Calculated properties

Task: estimate the HSE result for interstitial C in monoclinic ZrO2 (space group P21/c) (net spin 1 μB at charge -1 and 0 μB at charge -2, in a metastable form at charge -1) (remark: one charge is never the lowest (negative U); the host also self-traps holes; such energies were too low in their lab check).
Answer: vertical emission energy if radiative (hole capture at charge -2) 2.13 eV and vertical photoionization energy (hole release from charge -1) 4.32 eV

Q: What does DD-r2SCAN give for a tungsten–vacancy defect pair (W_Hf–V_O) in monoclinic HfO₂ (space group P2₁/c, monoclinic) (3-fold Hf-coordinated O site, mean distance 2.08 Å, total magnetic moment 3 μB for q = -1 and 2 μB for q = -2) (remark: the spin is unsure; such values missed their lab check)?
A: The vertical emission energy if radiative (electron capture at charge -1) is 0.10 eV and the vertical photoionization energy (electron release from charge -2) is 2.16 eV.

Task: estimate the DD-r2SCAN result for the hydrogen interstitial (Hᵢ) in 3C-SiC (space group F-43m, cubic) (total magnetization (μB): 1 for q = 0, 0 for q = -1, metastable minimum for q = 0) (remark: one charge is never the lowest (negative U); such values missed their lab check).
Answer: vertical emission energy if radiative (electron capture at charge 0) 0.92 eV, vertical photoionization energy (electron release from charge -1) 1.97 eV, vertical emission energy if radiative (hole capture at charge -1) 0.63 eV and vertical photoionization energy (hole release from charge 0) 1.69 eV

Q: What does HSE give for Bi on La's site in hexagonal La2O3 (space group P-3m1) (net spin 0 μB at charge 0 and 1 μB at charge -1, in a metastable form at charge 0) (remark: one charge is never the lowest (negative U); the host also self-traps holes; such energies were too low in their lab check)?
A: The vertical emission energy if radiative (hole capture at charge -1) is 2.57 eV.

Task: estimate the DD-r2SCAN result for an indium–iron defect pair (In_Si–Feᵢ) in diamond cubic Si (space group Fd-3m, cubic) (total magnetic moment 4 μB for q = +1 and 3 μB for q = 0) (remark: such values missed their lab check).
Answer: vertical emission energy if radiative (electron capture at charge +1) 0.96 eV, vertical photoionization energy (electron release from charge 0) 1.11 eV and vertical photoionization energy (hole release from charge +1) 0.19 eV

Task: estimate the HISS result for an oxygen divacancy (V_O–V_O) in alpha-quartz SiO₂ (space group P3₂21, trigonal) (total magnetization (μB): 1 for q = +3, 0 for q = +2, metastable minimum for q = +2) (remark: one charge is never the lowest (negative U); an unsure charge correction; such values missed their lab check).
Answer: vertical emission energy if radiative (electron capture at charge +3) 3.42 eV, vertical photoionization energy (electron release from charge +2) 8.26 eV, vertical emission energy if radiative (hole capture at charge +2) 0.71 eV and vertical photoionization energy (hole release from charge +3) 5.56 eV

Task: estimate the HSE result for a substitutional osmium impurity at the titanium site (Os_Ti) in rutile (TiO₂) (total magnetic moment 1 μB for q = +3 and 2 μB for q = +2) (remark: depends on the cell's size; such energies were too low in their lab check).
Answer: vertical emission energy if radiative (electron capture at charge +3) 1.48 eV and vertical photoionization energy (electron release from charge +2) 3.02 eV

Task: estimate the HSE result for Ca on Al's site next to a vacancy of N in wurtzite AlN (space group P63mc) (net spin 0 μB at charge +2 and 1 μB at charge +1) (remark: such energies were too low in their lab check).
Answer: vertical emission energy if radiative (electron capture at charge +2) 2.89 eV, vertical photoionization energy (electron release from charge +1) 5.22 eV, vertical emission energy if radiative (hole capture at charge +1) 0.37 eV and vertical photoionization energy (hole release from charge +2) 2.70 eV

Q: What does HSE give for a substitutional lanthanum impurity at the aluminum site (La_Al) in alpha-Al₂O₃ (space group R-3c, rhombohedral) (total magnetic moment 2 μB for q = +2 and 1 μB for q = +1) (remark: such energies were too low in their lab check)?
A: The vertical emission energy if radiative (electron capture at charge +2) is 6.24 eV and the vertical photoionization energy (hole release from charge +2) is 1.87 eV.

Task: estimate the DD-r2SCAN result for an aluminum-vacancy complex (Al_C–V_C) in cubic diamond (C) (total magnetic moment 1 μB for q = -2 and 0 μB for q = -3) (remark: an unsure charge correction; such values missed their lab check).
Answer: vertical emission energy if radiative (electron capture at charge -2) 1.76 eV, vertical photoionization energy (electron release from charge -3) 1.88 eV, vertical emission energy if radiative (hole capture at charge -3) 3.71 eV and vertical photoionization energy (hole release from charge -2) 3.83 eV

Task: estimate the HSE result for Ti on Ga's site next to a vacancy of O in beta-Ga2O3 (space group C2/m) (on the Ga site with 6 O neighbours at a mean 2.00 Å and the O site with 4 Ga neighbours at a mean 2.01 Å, net spin 0 μB at charge +3 and 1 μB at charge +2) (remark: one charge is never the lowest (negative U); the pair isn't bound at some charges; the host also self-traps holes; such energies were too low in their lab check).
Answer: vertical emission energy if radiative (hole capture at charge +2) 1.79 eV and vertical photoionization energy (hole release from charge +3) 3.96 eV

Task: estimate the HISS result for interstitial N in HfZrO4 (space group Pc) (net spin 0 μB at charge +3 and 1 μB at charge +2, in a metastable form at charge +3) (remark: such values missed their lab check).
Answer: vertical emission energy if radiative (electron capture at charge +3) 3.47 eV

Task: estimate the r²SCAN result for an aluminum–silicon defect pair (Al_Si–Si_N) in beta-Si₃N₄ (3-fold Si-coordinated N site, mean distance 1.73 Å, total magnetic moment 1 μB for q = +1 and 0 μB for q = 0) (remark: one charge is never the lowest (negative U); the pair isn't bound at some charges; such energies were too low in their lab check).
Answer: vertical emission energy if radiative (electron capture at charge +1) 2.71 eV, vertical photoionization energy (electron release from charge 0) 4.59 eV, vertical emission energy if radiative (hole capture at charge 0) 0.39 eV and vertical photoionization energy (hole release from charge +1) 2.28 eV

Q: What does DD-r2SCAN give for a calcium–sulfur defect pair (Ca_Ga–S_N) in wurtzite GaN (space group P6₃mc, hexagonal) (total magnetic moment 1 μB for q = +1 and 0 μB for q = 0) (remark: such values missed their lab check)?
A: The vertical emission energy if radiative (electron capture at charge +1) is 2.46 eV, the vertical photoionization energy (electron release from charge 0) is 3.66 eV and the vertical photoionization energy (hole release from charge +1) is 1.23 eV.

Task: estimate the HSE result for a substitutional iron impurity at the germanium site (Fe_Ge) in rutile GeO₂ (space group P4₂/mnm, tetragonal) (total magnetization (μB): 4 for q = 0, 5 for q = -1, metastable minimum for q = 0) (remark: such energies were too low in their lab check).
Answer: vertical emission energy if radiative (electron capture at charge 0) 1.62 eV, vertical photoionization energy (electron release from charge -1) 3.71 eV, vertical emission energy if radiative (hole capture at charge -1) 0.07 eV and vertical photoionization energy (hole release from charge 0) 2.15 eV